HSE06@PBE gives a 2D sheet of Bi₂Sb₄Se₆Te₃ an ionization energy of 5.84 eV.

r²SCAN+D3(BJ) gives HgBr (mercurous bromide) in I4/mmm, #139 (+3.38% shear deformation between [110] and [001]) an energy relative to the unstrained cell of 0.890 meV/atom and a shear stress of 0.279 GPa.

revTPSS predicts that K₂Na₃Ag₃Se₄ in Cm, #8 (+2% (001) biaxial strain) has a calculated smallest direct gap of 1.173 eV.

SevenNet-l3i5+D3(BJ) (machine-learned potential) gives WMoS₂Se₂ in Pm, #6 (under biaxial strain of -4.5% in the (001) plane, other dimensions fixed) (remark: without LO-TO splitting) a highest zone-center phonon frequency of 416 cm-1.

GGA-PBEsol predicts that GaGe in F-43m has a density of 5.115 g/cm³, a mean distance to the nearest neighbour of 2.467 Å, a lattice constant a of 5.696 Å and a mean distance from the Ga site to its 4 nearest neighbours of 2.467 Å.

PET-MAD-S 1.6 (machine-learned potential) gives CsNa5S6 in Amm2 a formation energy of -0.99 eV/atom.

PET-MAD-S 1.6+D3(BJ) (machine-learned potential) predicts that In₂GaAl₂P₅ in R3m, #160 (-0.5% (101̄0) biaxial strain) has an energy relative to the unstrained cell of 0.472 meV/atom and a mean in-plane stress, positive in tension of -0.709 GPa.

GGA-PBEsol gives CaTiO3 in P4mm (remark: doubtful) a lattice constant c of 4.003 Å and a mean distance from the Ca site to its 12 nearest neighbours of 2.767 Å.